At the HSE06 level, an O vacancy in amorphous In-Ga-Mg oxide (In:Ga:Mg = 1:1:1) (24 sampled sites that can trap electrons, Fermi level at the conduction band minimum) (remark: a learned potential made the glass; not checked against measurements) shows a proportion of sites with equilibrium charge state 0 of 92 % and a proportion of sites with equilibrium charge state +2 of 8 %.
According to LAK on r2SCAN geometries, an In atom (neighbours O at 2.10, 2.16, 2.19 and 2.20 Å; nearest metal In at 3.16 Å; 1.99 Å from the defect) with the most spin in its sphere at an O vacancy with one H 2.6 Å away (charge 0; as H on metal; the missing O was bonded to 3 In; the metals nearest to the vacant site are In at 2.0 Å, In at 2.1 Å, In at 2.3 Å, Zn at 3.3 Å and Zn at 3.3 Å) in amorphous In-Zn oxide (In:Zn = 5:1) (remark: a learned potential made the glass; it may ionize in a larger cell; this form is never the stable one in HSE06) has a s-like net spin within the atom's PAW radius of 0.120 electrons, a p-projected spin density integrated over the atomic PAW sphere of 0.079 electrons and a d-projected spin population within the atomic PAW sphere of 0.000 electrons.
At the r2SCAN+rVV10 level, initially bare tetragonal SrTiO3(001), TiO2-ended, after adsorbing 5.0 HF per nm² (1.21 nm² cell) (remark: a rebuilt layer, which a real surface needn't reach; from a provisional projection) shows an initial mean ICOHP of the O–Ti back bonds that survive modification, for surface O that ends up lifted and bonded to 1 added H of -3.51 eV and an avg. intact O-Ti back-bond ICOHP (after modification, lifted surface O bonded to 1 added H) of -5.16 eV.
According to r2SCAN on r2SCAN+rVV10 geometries, reacted BCl3 (split into BCl2HO (with OH from the slab, with no bond to the surface) and Cl (on Ge)) on Ge(100)(2×1) with 0.5 ML OH and 0.5 ML H paired on each dimer, with OH confined to one side of the row (coverage 0.78 per nm²) (remark: other products may be lower) has an adsorbate-induced VL shift vs. the surface before adsorption of 0.66 eV.
At the rev-vdW-DF2 level, solid Cr(C5H4Me)2 (molecular crystal, space group P21/c, 4 formula units per primitive cell) (remark: this method missed its lab check on differences between like compounds; probably too high, as the crystal has no thermal expansion or disorder) shows a ΔS_subl (T = 298 K, P = 1 bar) of 203 J/(mol K).
According to harmonic transition-state theory on rev-vdW-DF2, the reaction W((CH3)3CN)2(N(CH3)2)2* → W((CH3)3CN)2(CH3NCH2)(N(CH3)2)* + H* on Si-terminated tetragonal WSi2(112) (remark: this method missed its lab check on barriers) has a log10 kf(200 °C) in s⁻¹ of -3.4, a log10 kf(300 °C) in s⁻¹ of -0.5, a log10 kf(400 °C) in s⁻¹ of 1.6, a lg(k_rev/s⁻¹) at 300 °C, site-normalised, unit coverages of -2.1 and a log10 of the reactive uptake coefficient per gas-surface collision at T = 300 °C of 0.0.
At the DD-PBE0 on HSE06 geometries level, Pt on Al's site in wurtzite AlN (space group P63mc) (charge -2, spin 1/2, about C1 symmetry, nucleus: N with 4 Al at 1.88 to 1.91 Å, 3.21 Å from the atom with the most spin) shows an isotropic part of the nitrogen-14 hyperfine tensor of 6.83 MHz, an axial part b of the ¹⁴N hyperfine interaction (A∥ = a_iso + 2b) of 1.04 MHz and a spin density integrated over the atom's Voronoi cell of 0.022 electrons.
According to PBEsol on HSE06 geometries, an interstitial silver atom in beta-Si3N4 (charge 0, spin 1/2, about C3h symmetry) has a total spin-up minus spin-down population of the Ag atoms of 0.39 electrons, a total spin-up minus spin-down population of the N atoms of 0.48 electrons and a total spin-up minus spin-down population of the Si atoms of 0.13 electrons.
At the transition-state theory on RPBE//r2SCAN+rVV10 level, the reaction Si-H* + SiH2Me2 → Si-SiHMe2* + H2 (ligand exchange on a hydrogen-ended surface) on H-saturated Si(100)-2×1 (two H per dimer, one on each Si) (1.18 nm² cell) (remark: not checked against measurements) shows a lg(r/s⁻¹) per vacant site for reaction from the gas phase at 100 °C and 1 Torr of -33.7, a lg(r/s⁻¹) per vacant site for reaction from the gas phase at 200 °C and 1 Torr of -26.0, a lg(r/s⁻¹) per vacant site for reaction from the gas phase at 300 °C and 1 Torr of -21.0 and a lg(r/s⁻¹) per vacant site for reaction from the gas phase at 400 °C and 1 Torr of -17.4.
At the r2SCAN level, Al on C's site next to N on C's site in C (space group Fd-3m) (in its lowest form at each charge) (remark: one charge would lose its carrier to a band) shows a (+/0) CTL above the VBM of -0.25 eV, a shift per unit pressure of the (+1/0) defect level measured from the valence band edge, ET − EV of 0 meV/GPa and a pressure coefficient of the depth of the (+1/0) charge transition level below the conduction band edge of 6 meV/GPa.
At the optB88-vdW//rev-vdW-DF2 level, the reaction Ru(C6H6)* → Ru(cyclo[CCHCHCHCHCH])* + H* on Ru/Si-terminated CsCl-type RuSi(110) precovered with 14.4 Si per nm² (0.97 nm² cell) (remark: the same calculation in rev-vdW-DF2 missed its lab check on clean surfaces' barriers; the surface itself rearranges; the barrier may be too low, as DFT didn't follow the whole path) shows a barrier height from the adsorbed reactant to the transition state of 1.90 eV and an Ea of the reverse step, with the products adsorbed apart as the reference of 1.48 eV.
According to harmonic transition-state theory on optB88-vdW//rev-vdW-DF2, the reaction HfCp2Cl* → HfCp2* + Cl* on Si-terminated HfSi(210) (axes b < c < a) (remark: the same calculation in rev-vdW-DF2 missed its lab check on barriers) has a log10 kf(200 °C) in s⁻¹ of 5.3, a log10 kf(300 °C) in s⁻¹ of 6.8, a log10 kf(400 °C) in s⁻¹ of 7.9 and a lg(k_rev/s⁻¹) at 300 °C, site-normalised, unit coverages of 13.1.
According to optB88-vdW//rev-vdW-DF2, Rh(EtCp) adsorbed on Rh(100) (remark: the same calculation in rev-vdW-DF2 missed its lab check) has a formation energy (reference species: Rh(s), CH4(g), H2(g)) of 5.24 eV.
According to RPBE//rev-vdW-DF2, the reaction CH3* → CH2* + H* on Si-terminated C54-TiSi2(111) precovered with 10.3 CH3 per nm² (1.36 nm² cell) (remark: the layer has a lower arrangement that the search missed; the surface itself rearranges; counts from the reactant's rearranged layer; may include a further rebuilding of the surface) has a change in transition-state energy from the clean surface, with both energies relative to the gas of 1.28 eV.
At the optB88-vdW//rev-vdW-DF2 level, the reaction N2H4* + F* → NH2NH* + HF* on Ru(0001) precovered with 11.8 F per nm² (1.02 nm² cell) (remark: the same calculation in rev-vdW-DF2 missed its lab check on clean surfaces' barriers; it binds differently on the clean surface) shows a change in transition-state energy from the clean surface, with both energies relative to the gas of 0.27 eV.
According to TASK on r2SCAN geometries, GaSb (F-43m) with C on 3.12% of the Sb sites (5.5×10²⁰ cm⁻³) (periodic array of neutral dopants, at the undoped r2SCAN+rVV10 lattice, no spin-orbit coupling) (remark: not checked against measurements) has a Fermi level position below the valence band maximum of 0.243 eV.